Simulation summary

1. (11-20) Si₂CGe surface (R3m, No. 160), 6.7 Å thin film: RPBE (remark: doubtful: the cells may differ in a second way, such as a distortion that only some of them made, so their differences needn't come from the stated change) N(EF) 0.303 states/eV per atom
2. RuAg2 (Fm-3m), (111) surface, 10.8 Å film: PBEsol N(EF) 0.831 states/eV per atom, spin polarization around the Fermi energy -74.25 %, maximum site-projected spin moment 1.774 μB
3. (110) fcc silver surface, 8.6 Å thin film: PBE N(EF) 0.314 states/eV per atom
4. (100) SnNiTi₂ surface (Ama2, No. 40), 9.1 Å thin film: PW91 N(EF) 1.077 states/eV per atom
5. (0001) AlCu₄ surface (R-3m, No. 166), 10.4 Å thin film: PBE+D2 (remark: doubtful) N(EF) 0.375 states/eV per atom
6. (010) nickel monosilicide surface (Pmmn, No. 59), 4.9 Å thin film: PW91 N(EF) 0.493 states/eV per atom
7. (001) Ag₂Pd surface (Immm, No. 71), 4.3 Å thin film: revPBE N(EF) 0.362 states/eV per atom
8. TaSi2, (001) film, about 8 Å thick, with Al for the outermost Si: MS2 N(EF) 0.244 states/eV per atom
9. TiTaSi₂, slab model of the (010) surface, approximately 10 Å thick, indexed in the ordered unit cell, with Hf on the outermost Ta sites: PBEsol N(EF) 0.718 states/eV per atom
10. (11-20) PbSi₉ surface (R3m, No. 160), 7.9 Å thin film: PBE N(EF) 0.261 states/eV per atom
11. tantalum diselenide (P6₃/mmc, No. 194), 2D slab, 2-layer: WC N(EF) 0.917 states/eV per atom
12. FeB-type titanium monosilicide: LDA N(EF) 0.263 states/eV per atom